Computed values

According to a learned potential, quasi-harmonic to first order, on a structure that the potential relaxed and DFT didn't, zinc-blende MgSe (space group F-43m) has a MLIP-predicted c-axis CTE at 300 K of 5.4 ppm/K.
At the r2SCAN level, ThP2 (space group Pnma) shows a mean atomic volume of 22.0 Å^3/atom.